Cr2Sr6Li2ON8 (P-1, no. 2) / r²SCAN / elastic constant (C24) 3.3 GPa / elastic constant (C25) -1.2 GPa / elastic constant (C26) -2.8 GPa / elastic constant (C34) 2.4 GPa / elastic constant (C35) -4.6 GPa / elastic constant (C36) 2.4 GPa
Ga3Au4MgBa2 (P-4m2, no. 115) / r²SCAN / interband ε2 (3 eV) 6.8 / interband ε2 (5 eV) 6.1
LiMgAuSn (F-43m) / r²SCAN / reflectance (450 nm) 63 % / reflectance (550 nm) 55 % / reflectance (633 nm) 52 % / reflectance (650 nm) 52 %
SnLiKF6 (P-31c, no. 163) / r²SCAN / mean Bader basin volume (K) 20.5 Å³ / mean Bader basin volume (Li) 3.0 Å³ / mean Bader basin volume (Sn) 9.3 Å³ / mean Bader basin volume (F) 16.7 Å³
Sn5NiY3 (P-62m, no. 189) / r²SCAN / colour CIELAB (L*) 79 / colour CIELAB (a*) -1 / colour CIELAB (b*) 2 / colour CIELAB (C*) 2
FeNbB4 (P6/mmm, no. 191) / r²SCAN / interband ε2 (3 eV) 16 / interband ε2 (5 eV) 7.8
Al6MoHf (P4/mmm, no. 123) / r²SCAN / interband ε2 (3 eV) 26 / interband ε2 (5 eV) 15
WMnLaRbO6 (P21, no. 4) / r²SCAN+U / nearest neighbours (W–O) 1.84 Å / nearest neighbours (Mn–O) 2.14 Å / nearest neighbours (La–O) 2.45 Å / nearest neighbours (Rb–O) 2.75 Å
C14H17N3O2 (P-1, no. 2) / r²SCAN+rVV10 shifted to the HSE06 gap / onset of direct absorption at 1 per μm 3.64 eV / calculated onset above band gap 0.06 eV / onset of direct absorption at 10 per μm 3.70 eV / direct absorption at 589 nm 0.00 per μm / efficiency of an ideal solar cell 0.5 μm thick by direct absorption 0.8 %
TlFeP2O8 (I-4m2, no. 119) / r²SCAN+U / nearest neighbours (P–O) 1.54 Å / nearest neighbours (Fe–O) 2.18 Å / nearest neighbours (Tl–O) 2.24 Å
MnKSbSe3 (P21/m, no. 11) / r²SCAN+rVV10 / largest spin moment within a sphere 4.13 μB
Zn3Sr2Si (Fmmm, no. 69) / r²SCAN / volume 24.4 Å³ per atom
Al2Ir2Y (P4/nmm, no. 129) / r²SCAN / interband ε2 (3 eV) 15 / interband ε2 (5 eV) 5.9
SnBiKI6 (P312, no. 149) / r²SCAN+rVV10 / quadrupole coupling size (I) 522 MHz / highest NQR line (I) 143 MHz
RhTh2B10 (Pbam, no. 55) / r²SCAN / formation energy -0.66 eV per atom
ZrHfSbP (P-3m1, no. 164) / r²SCAN / absorption of a small sphere in water (400 to 700 nm) 13 μm²/μm³ / absorption of a small sphere in water (700 to 1350 nm) 5.8 μm²/μm³
LiB (P63/mmc, no. 194) / r²SCAN / shear modulus 34.9 GPa / Young's modulus 90.1 GPa / Poisson ratio 0.29 / density 1.36 g/cm³ / hydrostatic bulk modulus 58.7 GPa / universal anisotropy index 36; vs expt.: bulk modulus 48 GPa
YbSe2 (P4/nmm, no. 129) / r²SCAN / resistivity times mean free path along worst axis 97.6 ×10⁻¹⁶ Ω m² / spin polarisation of current 38 %
CrFeB (Ima2) / r²SCAN / log moment slope with log volume 2.87 / hydrostatic bulk modulus 211 GPa
PaCaNa2S4 (P2/m, no. 10) / r²SCAN / calculated least direct gap 0.75 eV / calculated band gap with spin-orbit coupling 0.59 eV
Al9Au2Y3 (Immm, no. 71) / r²SCAN / reflectance (450 nm) 59 % / reflectance (550 nm) 61 % / reflectance (633 nm) 57 % / reflectance (650 nm) 57 %
Ag3SiSe4 (Pmn21, no. 31) / r²SCAN+rVV10 / resistivity times mean free path along worst axis 109 ×10⁻¹⁶ Ω m²
Ag3MnSc3S8 (R-3m) / r²SCAN / mean Bader charge (Ag) 0.54 e / mean Bader charge (Mn) 1.38 e / mean Bader charge (Sc) 1.87 e / mean Bader charge (S) -1.08 e
Ba3BiSn2O9 (P-3m1) / r²SCAN / elastic constant (C11) 256 GPa / elastic constant (C12) 83.9 GPa / elastic constant (C13) 89.0 GPa / elastic constant (C33) 251 GPa / elastic constant (C44) 91.7 GPa / elastic constant (C14) -7.7 GPa